DFT results

formula; symmetry; system; functional; calculated E_gap [eV]; experimental value
(100)-oriented anatase HfO2 surface; -; 8.0 Å thick film; HSE06@PBE; 6.02; HfO2 (phase not stated): band gap = 5.6 eV (approximate, gate dielectric)
β-Ga2O3; C2/m; (100) surface, 11.9 Å film; optB86b-vdW; 2.28; bulk Ga2O3 (β, C2/m): optical gap = 4.7 eV (single crystal, (100) face, UV transmission)
Ge1 In1 O7 Sc1 Si1; #1; -; r²SCAN; 4.02; -
Cu1 In1 S1 Te1; #160; -; GGA-PBEsol; 0.00; -
ordered GeSn1.5Si0.5N4; #8; -; HSE; 1.59; -
Si2 Ti1; -; (001) thin film, approx. thickness 11 Å, Ni instead of the outermost Ti; GGA-PBEsol; 0.00; -
ordered PbTe0.5S0.25Se0.25; #47; -; GGA-PBEsol; 0.00; -
(0001)-oriented α-quartz SiO2 surface; #152; 12.9 Å thick film; GGA-PBEsol; 3.68; bulk SiO2 (quartz, P3121): band gap = 9.0 eV (approximate)
NiIr2Si6; Immm; -; GGA-PBEsol; 0.00; -
LiAlO2; P41212; (001) surface, 9.4 Å film; GGA-PBEsol; 3.81; -
(100)-oriented Li3 O4 Sb1 surface; #139; 6.2 Å thick film; LDA; 1.38; -
diamond cubic Si; Fd-3m; (111) surface, 15.8 Å film, hydrogen-capped; HSE; 1.55; bulk Si (cubic, Fd-3m): band gap = 1.11 eV